DFT results

Nb2MoRu3Si3 in Amm2, #38 by PET-OMAD-S (machine-learned potential) -> cell volume per atom 14 Å^3/atom
SmVB3C in Pbam, #55 by PBE -> cell length a 5.845 Å, lattice parameter b 11.29 Å, lattice parameter c 3.662 Å
half-Heusler ScAuSn, +3% strain along [001], no Poisson relaxation by PBEsol (remark: doubtful: the gap is so narrow that the bands may be crossed or inverted) -> calculated E_g^dir 1.223 eV
Ba2AgSb in Fm-3m, #225 by PBE+D3 (remark: doubtful) -> cell volume per atom 34 Å^3/atom
Y3SiN4Br in P-43m, #215, [110], [001] shear strain component = +4.5% by PBE (remark: doubtful) -> m_e* 1.17 m₀
K3TaNb2O9 in Cm, #8, -2% (100) biaxial strain by PBEsol -> energy relative to the unstrained structure 11.30 meV/atom, average in-plane stress (σ_xx + σ_yy)/2 (tensile > 0) -7.315 GPa
In2Al5BN8 in P3m1, #156 by PET-MAD-S 1.6 (machine-learned potential) -> elastic modulus C11 159.5 GPa, elastic modulus C12 258.7 GPa, elastic modulus C13 113.0 GPa, elastic modulus C33 388.3 GPa, elastic modulus C44 71.27 GPa
YVSe2Te2 in P-6m2, #187 by r²SCAN -> total magnetic moment per atom 0.0 μ_B/atom